Calculations on α-Zr (+2.4% uniaxial strain parallel to [112̄0]) with PBEsol yield an electrons' mean free path at 300 K of 2.637 nm.